tetragonal Ga₂BiSb (#122) was studied in r2SCAN+rVV10, where its width of the hyperbolic range of photon energy equals 0.00 eV, its chroma C* equals 5, its lightness L* equals 70, its redness a* equals 5, its yellowness b* equals 1 and its share of sunlight that a flat surface absorbs equals 55 %.
In6Se7 (P21/m) (temperature: 600, bands: hse06, doping: 19) was studied in Boltzmann transport at a constant relaxation time (r2SCAN's bands fitted to HSE06's, with spin-orbit coupling), where its Seebeck coefficient with 10¹⁹ electrons per cm³ at 600 K from the bands alone equals -265 μV/K, its conductivity mass with 10¹⁹ electrons per cm³ at 600 K equals 0.34 mₑ, its complexity factor with 10¹⁹ electrons per cm³ at 600 K equals 1.3, its peak power factor with electrons at 600 K for 10 fs equals 16.9 μW/(cm K²), its peak power factor with electrons at 600 K for 10 fs along the best axis equals 22.1 μW/(cm K²) and its ratio of the best axis's peak power factor with electrons at 600 K to the worst axis's at that doping equals 2.1.
orthorhombic iron(III) phosphate (FePO₄) (#74) was studied in r2SCAN+U, where its net magnetic moment equals 0.0 μB/atom.
monoclinic Ba₆PtAg (#5) was studied in r2SCAN, where its formation energy equals -0.3 eV/atom.